Calculated properties

Calculations on an added F atom (bonded to 2 Ga at 2.08 to 2.13 Å with an angle of 114°; 1.4 Å into the GaN from the interface at the Ga face (0001) of GaN) at an N vacancy with added F (charge +2; 1.4 Å into the GaN from the interface at the Ga face (0001) of GaN) in a stack of SiO₂ on polar-face GaN with hybrid DFT (HSE06) (remark: one small model of the interface) yield a fluorine partial atomic charge (IAO scheme, ground state) of -0.46 e.
With hybrid DFT (HSE06), we obtain for an added F atom (bonded to 1 Si at 1.58 Å; 3.9 Å into the amorphous Si4O5N2 from the interface) at an O vacancy with added F (charge -1; 2.1 Å into the amorphous Si4O5N2 from the interface) in a stack of Si4O5N2 on Si(001) (remark: one small model of the interface) a fluorine partial atomic charge (IAO scheme, ground state) of -0.55 e.
With hybrid DFT (HSE06), we obtain for an added F atom (bonded to 1 Al at 1.92 Å and 1 Ge at 2.02 Å with an angle of 126°; 0.4 Å into the amorphous Al2O3 from the interface) at a Ge dangling bond (backed by three Ge) with added F (charge 0; 0.1 Å into the amorphous Al2O3 from the interface) in a stack of (001)Ge/Al₂O₃ structure (remark: one small model of the interface; includes a wider rearrangement of the stack) a fluorine partial atomic charge (IAO scheme, ground state) of -0.53 e.